{"formula": "amorphous Al0.51La0.36Zn0.13O1.435", "xc": "r2SCAN", "remark": "a learned potential made the glass", "dielectric constant κ (static)": 15.894}
{"formula": "amorphous SiMgOxNy (Si:Mg = 87:13, O:N = 20:80)", "xc": "r2SCAN", "remark": "a learned potential made the glass", "dielectric constant κ (static)": 8.057}